| crystal | space group | system | functional | remark | defect formation energy E^f for a mid-gap Fermi level [eV] | most stable charge state with the Fermi level at midgap [e] |
|---|---|---|---|---|---|---|
| monoclinic ordered Ga0.125Al0.875N | Cm | Al-site Gd, ordered compound, not a random alloy, Wyckoff site 2a, 4 × N at d_avg = 1.90 Å, Δμi = 0 for every element i (relative to the pure element) | r2SCAN with HSE06 band edges | not converged with the cell's size; the guest's 4f shell is frozen; not checked against measurements | 1.90 | 0.00 |
| Aurivillius-phase SrBi2Ta2O9 | Cmc2_1 | Sr-site Gd, atoms exchanged with reservoirs of the pure elements | r2SCAN with HSE06 band edges | the guest's 4f shell is frozen; not checked against measurements | -2.12 | 1 |
| zinc blende InSb | F-43m | In-site Rh, atoms exchanged with reservoirs of the pure elements | r2SCAN+rVV10 with HSE06 band edges | an unsure finite-size correction; not checked against measurements | 1.53 | 0.00 |
| cubic ordered Mg0.75Cd0.25Te | P-43m | Mg-site As, ordered structure, atoms exchanged with the bulk elements | r2SCAN+rVV10 with HSE06 band edges | not checked against measurements | 3.44 | 1 |